{"compound": "MnP-type NiSi (111) twin boundary with P in place of Ni", "system": "areal solute density 2.63 atoms/nm²", "method": "r2SCAN", "shortest P-Ni distance [Å]": 2.24, "shortest P-Si distance [Å]": 2.37, "Bader charge of the P solute [e]": -0.92, "expansion normal to the boundary, relative to the clean one [Å]": 0.27}